When Ge dissolved in tetragonal IrO$_2$ (space group P4$_2$/mnm, tetragonal) (chemical potentials bounded by the elemental phases or spontaneous vacancy formation, competing compounds not considered) is calculated with PBEsol on r2SCAN geometries (remark: the same calculation in r2SCAN missed its lab check), the activation energy for Ir-vacancy-mediated diffusion at equilibrium under Ir-rich conditions, referenced to the most stable site is 7.69 eV and the Q (V_Ir mechanism, equilibrium, O-rich, from the most stable site) is 5.03 eV.